[MACE-MPA-0 (machine-learned potential)] AlCo5RuTa in Pmm2: frequency of the lowest Γ-point optical mode (negative values denote imaginary frequencies) = 89.04 1/cm
[PET-OMat-S (machine-learned potential)] Hg3Mg3Se8Zn2 in Cmm2: Voigt–Reuss–Hill shear modulus = 17.84 GPa, Young's modulus (Voigt–Reuss–Hill average) = 47.37 GPa, Hill-averaged Poisson ratio = 0.328, isotropic aggregate VP = 3.579 km/s, vt (polycrystal) = 1.812 km/s, Debye temperature from elastic constants = 200.4 K